crystal	case	method	remark	result
amorphous InGaZnO₄ cooled from the melt at 270 K/ps	In atom (with a share of the trapped electrons; neighbours O at 2.14, 2.20, 2.23 and 2.23 Å; nearest metal Zn at 2.58 Å; 1.97 Å from the defect) at an O vacancy holding one H (charge -1; as H on metal; the missing O was bonded to 1 In, 1 Ga and 1 Zn; nearest metals Zn at 1.6 Å, In at 2.0 Å, Ga at 2.5 Å, Zn at 3.1 Å and Zn at 3.5 Å)	HSE06 on r²SCAN geometries	such values missed their lab check, which had only other elements; a learned potential made the glass; it may ionize in a larger cell; metals trap two of the electrons, and in HSE06 such forms are almost never as stable as charge +1; includes a lasting rearrangement of the glass	quadrupole coupling constant C_Q of ¹¹⁵In 387 MHz; quadrupolar asymmetry 0.62
pristine α-quartz SiO₂(0001) reconstructed to close the surface with siloxane bridges	reaction BCl3 → BCl2* + Cl* (dissociative adsorption), 1.44 nm² cell	r²SCAN+rVV10	charges from the smooth valence density	total Bader charge of the atoms that came from the gas (at the transition state) 0.09 e